Simulation summary

Q: What does PBEsol give for a neutral In vacancy (V_{In}) in chalcopyrite AgInSe2 (32-atom cell)?
A: The mean outward shift of the defect site's first shell of neighbours is -0.223 Å and the largest shift of a host atom is 0.227 Å.

Q: What does optB88-vdW give for orthorhombic GeSc2Se2Te2 [Imm2]?
A: The calculated smallest direct gap is 0.431 eV.